Simulation summary

Ir$_{3}$Ru (space group P4/mmm), neutral point defect V$_{\mathrm{Ru}}$, supercell of 32 atoms, under iridium-rich conditions
functional: SG4
energy of formation: 2.67 eV

Ag$_{2}$S$_{6}$Sc$_{2}$Sn (space group C2/m), neutral point defect Ag$_{\mathrm{Sc}}$, 33-site supercell, all Δμ = 0 relative to the elemental phases
functional: LDA
remark: doubtful: it includes the strain energy of another functional's geometry
energy of formation: 5.39 eV

ordered Hf$_{0.75}$Zr$_{0.25}$Sb$_{0.5}$As$_{0.5}$ (space group P3m1), neutral point defect As$_{\mathrm{i}}$, 32-site supercell, all Δμ = 0 relative to the elemental phases
functional: r2SCAN+D3(BJ)-ATM+SOC
remark: doubtful: it includes the strain energy of another functional's geometry
energy of formation: 3.04 eV

Al$_{4}$LaRhSi$_{2}$ (space group P4/mmm), neutral point defect V$_{\mathrm{Rh}}$, 32-site supercell, all Δμ = 0 relative to the elemental phases
functional: PBEsol
energy of formation: 4.21 eV

Mo$_{3}$S$_{3}$Te$_{5}$V (space group P1), neutral point defect v$_{\mathrm{Te}}$ (site 4 of 5), 24-site supercell, all Δμ = 0 relative to the elemental phases
functional: rVV10
remark: doubtful: it relaxed to a cell whose proportions differ from the given one's by over 8%
energy of formation: 1.67 eV

BiPTi$_{2}$ (space group P6$_{3}$/mmc), neutral point defect P$_{\mathrm{Bi}}$, 32-site supercell, all Δμ = 0 relative to the elemental phases
functional: r2SCAN
energy of formation: -1.10 eV

GaHf$_{4}$N$_{2}$Zn (space group P$\bar{6}$m2), neutral point defect V$_{\mathrm{Hf}}$ (site 2 of 2), 32-site supercell, all Δμ = 0 relative to the elemental phases
functional: PET-OMat-S (machine-learned potential)
energy of formation: 2.76 eV

Hf3Sn2S2Se8 (space group P-3m1), neutral S vacancy, 45-atom cell, from the pure elements
functional: HSE06+D3(BJ)
remark: doubtful: it includes the strain energy of another functional's geometry
energy of formation: 1.83 eV